Computed values

We ran GFN1-xTB (tight binding) on silicon carbide (SiC) in P$\bar{6}$m2, hexagonal (-1% uniaxial deformation along [1$\bar{1}$00]) (remark: doubtful) and found that its harmonic mean of the directional hole effective masses is 4.868 m_0. Experiment gives unstrained SiC (α, P63mc) a hole mass of 1 m_e (weighted average).

We ran SevenNet-l3i5 (machine-learned potential) on SnGe3Si8 in P3m1 and found that its bulk modulus is 74 GPa.

When the strontium zirconium niobium oxide Sr$_{2}$ZrNbO$_{6}$ in I4/m, tetragonal (-1.2% isotropic strain within the (100) plane) is calculated with DFT (PBE), the lattice constant c is 8.187 Å, the volumetric mass density is 5.570 g cm⁻³, the average nearest-neighbor distance is 2.151 Å, the minimum first-shell distance around O is 2.013 Å, the d$_{max}$ from O to its first coordination shell is 2.109 Å and the strain component in the direction normal to (100) is 1.038 %.

We ran DFT (PBE) on the hafnium cobalt antimonide Hf$_{3}$Co$_{3}$Sb$_{4}$ in I$\bar{4}$3d, cubic and found that its a is 9.095 Å.

We ran DFT (PBE) on GdSeS in P4/nmm (+1.12% shear strain between [100] and [001]) and found that its average nearest-neighbor distance is 2.827 Å, its minimum first-shell distance around S is 2.826 Å and its d$_{max}$ from S to its first coordination shell is 2.908 Å.

We ran PBE0@PBE on Sn5ZnSSe5 in Pm and found that its theoretical minimum direct band gap is 2.206 eV.

When intermetallic CoPd$_{2}$Ni$_{3}$ in Amm2, orthorhombic (-1.2% isotropic strain within the (001) plane) is calculated with DFT (PBE), the density of states N(E) averaged over approximately E$_{F}$ ± 0.2 eV is 1.376 states/eV per atom, the spin polarization near the Fermi level is -76.01 %, the largest local spin magnetic moment μ$_{spin}$ is 1.909 μ_B, the strain energy is 2.166 meV per atom and the ⟨σ$_{∥}$⟩ (tension positive) is -2.347 GPa.

When AuSbO$_{2}$ in R$\bar{3}$m, rhombohedral (pressure: 10 GPa) is calculated with DFT (PBEsol), the ΔV/V$_{0}$ is -8.356 %.